Computed values

compound	symmetry	case	functional	result
PrCo2Ga5	Immm	(100) surface	learned potential, on a structure that it relaxed and DFT didn't	machine-learning force field (MLFF) adsorption energy ΔE_ads of C at a geometry relaxed only with the MLFF 2.08 eV; CH₃ adsorption energy E_ads by machine-learned force field (MLFF-optimised geometry, not re-optimised with DFT) 0.47 eV; adsorption energy difference (C minus CH₃) from a machine-learning interatomic potential at its own optimized geometry without DFT reoptimization 1.61 eV
intermetallic Zr₂CoAu₂(001) slab	I4/mmm	-	learned potential, on a structure that it relaxed and DFT didn't	machine-learning force field (MLFF) adsorption energy ΔE_ads of C at a geometry relaxed only with the MLFF 2.38 eV; CH₃ adsorption energy E_ads by machine-learned force field (MLFF-optimised geometry, not re-optimised with DFT) 1.01 eV; adsorption energy difference (C minus CH₃) from a machine-learning interatomic potential at its own optimized geometry without DFT reoptimization 1.38 eV
holmium nickel palladium antimonide (Ho₂NiPd₂Sb₂)	P4̄m2	(001) surface plane	learned potential, on a structure that it relaxed and DFT didn't	machine-learning force field (MLFF) adsorption energy ΔE_ads of C at a geometry relaxed only with the MLFF 3.35 eV; CH₃ adsorption energy E_ads by machine-learned force field (MLFF-optimised geometry, not re-optimised with DFT) 0.31 eV; adsorption energy difference (C minus CH₃) from a machine-learning interatomic potential at its own optimized geometry without DFT reoptimization 3.04 eV
iridium aluminum silicide (IrAlSi)	F4̄3m	(111) surface plane	learned potential, on a structure that it relaxed and DFT didn't	machine-learning force field (MLFF) adsorption energy ΔE_ads of C at a geometry relaxed only with the MLFF 2.73 eV; CH₃ adsorption energy E_ads by machine-learned force field (MLFF-optimised geometry, not re-optimised with DFT) 0.08 eV; adsorption energy difference (C minus CH₃) from a machine-learning interatomic potential at its own optimized geometry without DFT reoptimization 2.65 eV
Ni31Si12	P321	(0001) surface	learned potential, on a structure that it relaxed and DFT didn't	machine-learning force field (MLFF) adsorption energy ΔE_ads of C at a geometry relaxed only with the MLFF 2.21 eV; machine-learning force field (MLFF) adsorption energy ΔE_ads of O at a geometry relaxed only with the MLFF -0.22 eV; adsorption energy of C relative to that of O from a machine-learned potential, on a structure relaxed with that potential rather than DFT 2.42 eV